First-principles data

1. PtAu3 [P4/mmm], on the lattice of NiAu3: HSE06 lowest zone-centre optic mode frequency (negative when imaginary) 97.31 1/cm